{"formula": "α-cristobalite SiO2(101) surface with 4.9 single silanol groups per nm²", "case": "band of the Si-O stretch of OH bonded to Si (mixed with the motion of the slab's own bonds; 2 modes per cell) at the reacting site after the step O-H* + HfBr4 → O-HfBr3* + HBr, computational cell 1.6 nm² in area", "xc": "r2SCAN+rVV10", "remark": "such values missed their lab check in r2SCAN+rVV10; the product may have lower forms", "lowest harmonic normal-mode frequency within the band [cm-1]": 930, "max. harmonic freq. in the band [cm-1]": 961, "harmonic vibrational frequency for an electric field normal to the surface [cm-1]": 945, "harmonic wavenumber for an electric field parallel to the surface [cm-1]": 954}
{"formula": "otherwise H-covered Si(001)-2×1", "case": "band of the symmetric Ge-H stretch of GeH3 bonded to Ge (2 modes per cell) at the reacting site after the step Ge2H6(g) → GeH3* + GeH3* (at the two atoms of one dimer (bare Ge and bare Ge)), 2.4 nm² cell", "xc": "r2SCAN+rVV10", "remark": "the product may have lower forms", "lowest harmonic normal-mode frequency within the band [cm-1]": 2117, "max. harmonic freq. in the band [cm-1]": 2124}